[PET-OMat-S+D3(BJ) (machine-learned potential)] Sc2GaAlN4 in P4/mmm: bulk modulus K = 209 GPa
[GFN1-xTB (tight binding)] Sn2SiGe in Imm2: polycrystalline longitudinal elastic wave velocity vl = 4.333 km/s, polycrystalline transverse sound velocity = 1.987 km/s, θD from elastic constants = 219.8 K